Computed values

formula & symmetry & theory & result \\
\hline
AcHgIO6 & P312 & DFT-r2SCAN & field gradient Vzz (O) 13.7 ×10²¹ V/m²; field gradient's asymmetry (O) 0.47; quadrupole coupling size (O) 8.50 MHz; highest NQR line (O) 2.45 MHz \\
Zr5Co2Pt & No. 140 & DFT-r2SCAN & field gradient Vzz (Co) 3.50 ×10²¹ V/m²; field gradient's asymmetry (Co) 0.61; quadrupole coupling size (Co) 35.5 MHz; highest NQR line (Co) 7.31 MHz \\
Dy5B2C5 & No. 130 & DFT-r2SCAN & field gradient Vzz (B) -3.00 ×10²¹ V/m²; field gradient's asymmetry (B) 0.01; quadrupole coupling size (B) 2.94 MHz; highest NQR line (B) 1.47 MHz \\
AlTi4Se8 & No. 216 & DFT-r2SCAN & field gradient Vzz (Al) -0.01 ×10²¹ V/m²; field gradient Vzz (Ti) 1.91 ×10²¹ V/m²; field gradient's asymmetry (Ti) 0.02; quadrupole coupling size (Ti) 11.4 MHz; highest NQR line (Ti) 2.45 MHz \\
Pt2SnSe6 & No. 12 & r2SCAN+rVV10 & field gradient Vzz (Sn) -4.33 ×10²¹ V/m²; field gradient's asymmetry (Sn) 0.96 \\
Ba3RuN3 & Cmcm & DFT-r2SCAN & field gradient Vzz (Ru) -4.11 ×10²¹ V/m²; field gradient's asymmetry (Ru) 0.40; quadrupole coupling size (Ru) 45.7 MHz; highest NQR line (Ru) 13.3 MHz \\
Zr2Co3Ni4 & No. 69 & DFT-r2SCAN & field gradient Vzz (Zr) 3.73 ×10²¹ V/m²; field gradient's asymmetry (Zr) 0.31; quadrupole coupling size (Zr) 15.9 MHz; highest NQR line (Zr) 4.67 MHz; field gradient Vzz (Ni) 2.52 ×10²¹ V/m²; field gradient's asymmetry (Ni) 0.54 \\
CaMg4Pd & No. 51 & DFT-r2SCAN & field gradient Vzz (Ca) 1.59 ×10²¹ V/m²; field gradient's asymmetry (Ca) 0.61; quadrupole coupling size (Ca) 1.57 MHz; highest NQR line (Ca) 0.322 MHz; field gradient Vzz (Pd) -2.72 ×10²¹ V/m²; field gradient's asymmetry (Pd) 0.33 \\